Simulation summary

H2O2* dissociation to 2 OH* on Mo(110) pre-covered with 8.9 Cl atoms/nm², surface cell area 1.12 nm²; harmonic transition-state theory on rev-vdW-DF2 (remark: this method missed its lab check on clean surfaces' barriers; the barrier may be too high, as the path starts above the reactants' lowest state; the layer rearranges into a higher form than its reference, and a lower one may exist; the saddle is mainly another motion than the bond's breaking); log10 of the reaction probability per collision from the gas (300 °C, if the layer doesn't block it) -9.6
the reaction HCOOH* → HCOO* + H* on Ru(10-15) precovered with 1.2 chd per nm², 1.69 nm² cell, chd: 1,3-cyclohexadiene; harmonic transition-state theory on RPBE//rev-vdW-DF2 (remark: any barrier to entering the layer is left out); log10 of the reaction probability per collision from the gas (300 °C, if the layer doesn't block it) -1.4
the reaction Rh(MeCp)(chd)* → Rh(cyclo[CH2CHCHCHCHCH])(MeCp)* + H* on Rh(111) precovered with 10.2 H per nm², 1.57 nm² cell, chd: 1,3-cyclohexadiene; harmonic transition-state theory on r2SCAN+rVV10//rev-vdW-DF2 (remark: the same calculation in rev-vdW-DF2 missed its lab check on clean surfaces' barriers; any barrier to entering the layer is left out; the slab's lower magnetic state isn't used; may be too fast, as any rise to the separated fragments isn't counted); log10 of the reaction probability per collision from the gas (300 °C, if the layer doesn't block it) 0.0